[r2SCAN] dolomite-type CaSn(BO3)2, (0001) surface, top layer half a layer of Ca, then BO3: filled surface states above valence top = 0.52 eV, empty surface states below conduction bottom = 0.48 eV, tensile surface stress averaged over directions = -2.1 N/m
[r2SCAN] chalcocyanite (CuSO4), (110) surface, top layer O, then 2 O: filled surface states above valence top = 0.11 eV, empty surface states below conduction bottom = 0.42 eV, tensile surface stress averaged over directions = 0.9 N/m
[r2SCAN] AlRhO3 in P63/mmc, (10-11) surface, ending in half a plane of Rh over 2 O: filled surface states above valence top = 0.26 eV, empty surface states below conduction bottom = 1.01 eV, tensile surface stress averaged over directions = 0.3 N/m
[r²SCAN+U] ScWO4 in Cmmm, (010) surface, ending in O over ScWO2: filled surface states above valence top = 1.01 eV, tensile surface stress averaged over directions = 1.4 N/m
[r2SCAN] BaSr2O3 in No. 164, (10-10) surface, top layer O (out of SrO), then Sr (out of SrO) and BaO: filled surface states above valence top = 0.33 eV, empty surface states below conduction bottom = 0.54 eV, tensile surface stress averaged over directions = 0.0 N/m
[r2SCAN] La2NbO5 in No. 87, (321) surface, top layer O, then O and LaNbO: filled surface states above valence top = 2.09 eV, tensile surface stress averaged over directions = 1.0 N/m
[r²SCAN+U] Sr2AlMoO6 in No. 139, (110) surface, top layer half a layer of Sr2O2, then AlMoO4 and Sr2O2: filled surface states above valence top = 0.52 eV, tensile surface stress averaged over directions = 0.4 N/m
[r²SCAN+rVV10] NpCl4 in I41/amd, (100) surface, ending in Cl over NpCl2: filled surface states above valence top = 0.10 eV, tensile surface stress averaged over directions = -0.2 N/m
[r²SCAN+rVV10] C8H6Br2Cl2CuN4 in P21/c, (100) surface, ending in Br over Cl: filled surface states above valence top = 0.18 eV, tensile surface stress averaged over directions = 0.1 N/m
[r2SCAN] Li2CuW2O8 in No. 2, (12-2) surface, top layer O (out of LiO4), then LiO4, CuW2, LiO3 (out of LiO4) and LiO4: filled surface states above valence top = 0.33 eV, empty surface states below conduction bottom = 0.50 eV, tensile surface stress averaged over directions = 1.7 N/m
[r2SCAN] SrSbAsO6 in No. 149, (0001) surface, top layer half a layer of Sr, then 3 O: filled surface states above valence top = 0.27 eV, tensile surface stress averaged over directions = -1.1 N/m
[r2SCAN] KLiYF5 in No. 14, (010) surface, top layer Li, then F, F, K, F, F and F: filled surface states above valence top = 0.15 eV, tensile surface stress averaged over directions = -0.3 N/m
[r2SCAN] Ba3Y2WO9 in P-3m1, (10-10) surface, ending in half a plane of O over BaY: filled surface states above valence top = 0.11 eV, tensile surface stress averaged over directions = 1.3 N/m
[r2SCAN] K3HSe2O8 in No. 15, (001) surface, top layer half a layer of K, then K and 2 O: filled surface states above valence top = 0.60 eV, tensile surface stress averaged over directions = 0.0 N/m
[r2SCAN] CuHPO4 in No. 148, (10-11) surface, top layer CuHO2, then O and O: filled surface states above valence top = 0.32 eV, empty surface states below conduction bottom = 0.65 eV, tensile surface stress averaged over directions = 0.4 N/m
[r2SCAN] Lu2Si2O7 in No. 14, (010) surface, top layer O, then O and Lu: filled surface states above valence top = 0.61 eV, empty surface states below conduction bottom = 0.21 eV, tensile surface stress averaged over directions = 1.6 N/m
[r2SCAN] CuMg(SeO4)2 in P21/c, (10-2) surface, ending in O over half a plane of Cu and O: filled surface states above valence top = 0.18 eV, empty surface states below conduction bottom = 0.21 eV, tensile surface stress averaged over directions = 0.4 N/m
[r²SCAN+U] NiSO4 in Cmcm, (112) surface, ending in O over O and O: filled surface states above valence top = 0.43 eV, empty surface states below conduction bottom = 0.78 eV, tensile surface stress averaged over directions = 0.9 N/m
[r2SCAN] Ba5(PO4)3F in P63/m, (11-20) surface, ending in half a plane of Ba4F2 over O: filled surface states above valence top = 0.36 eV, tensile surface stress averaged over directions = 0.6 N/m
[r2SCAN] BaMo3O10 in No. 14, (10-1) surface, top layer 2 O, then O, Mo, MoO, O, half a layer of O, Ba, O, Mo, 2 O, O, 2 O, O and Mo, pattern: 1 of 2 that end so: filled surface states above valence top = 0.41 eV, tensile surface stress averaged over directions = 0.3 N/m
[r2SCAN] GdCuO2 in No. 166, (01-12) surface, top layer O, then GdCu: filled surface states above valence top = 0.21 eV, tensile surface stress averaged over directions = 0.1 N/m
[r2SCAN] gasparite-(La) (LaAsO4), (011) surface, top layer O, then O and LaAs: filled surface states above valence top = 0.22 eV, tensile surface stress averaged over directions = 1.3 N/m
[r²SCAN+U] α-CoSO4, (110) surface, top layer half a layer of Co, then O: filled surface states above valence top = 0.34 eV, tensile surface stress averaged over directions = -1.5 N/m
[r2SCAN] Ba3Sb2O6 in No. 2, (01-1) surface, top layer Ba, then O: filled surface states above valence top = 0.38 eV, tensile surface stress averaged over directions = -0.1 N/m
[r2SCAN] Sr2Fe3O3Se2 in No. 55, (100) surface, top layer O, then Fe and SrSe: filled surface states above valence top = 0.14 eV, tensile surface stress averaged over directions = 1.1 N/m
[r²SCAN+rVV10] LiBa2GaS4 in No. 11, (001) surface, top layer Ba, then S: filled surface states above valence top = 0.12 eV, tensile surface stress averaged over directions = -0.1 N/m
[r²SCAN+U] Fe(SO4)F in C2/c, (001) surface, ending in half a plane of Fe over O: filled surface states above valence top = 0.53 eV, tensile surface stress averaged over directions = -0.4 N/m
[r2SCAN] A-type Dy2O3, (10-11) surface, top layer half a layer of O, then Dy (remark: 4f levels left out): filled surface states above valence top = 0.20 eV, empty surface states below conduction bottom = 0.48 eV, tensile surface stress averaged over directions = 2.1 N/m
[r2SCAN] LiPdGaF6 in P-31c, (10-10) surface, ending in LiF2 (out of LiGaF4) over GaF2 (out of LiGaF4) and Pd2F4: filled surface states above valence top = 0.26 eV, empty surface states below conduction bottom = 0.72 eV, tensile surface stress averaged over directions = 0.2 N/m
[r²SCAN+rVV10] C4H4N4O2Zn in P21/c, (10-2) surface, ending in H over O: filled surface states above valence top = 0.75 eV, tensile surface stress averaged over directions = -0.3 N/m
[r2SCAN] Ga4NbO8 in C2/m, (10-1) surface, ending in O over Ga, O and Ga: filled surface states above valence top = 0.17 eV, tensile surface stress averaged over directions = 0.1 N/m
[r2SCAN] Dy3InS6 in No. 58, (010) surface, top layer half a layer of In, then S (remark: 4f levels left out): filled surface states above valence top = 0.46 eV, tensile surface stress averaged over directions = -0.5 N/m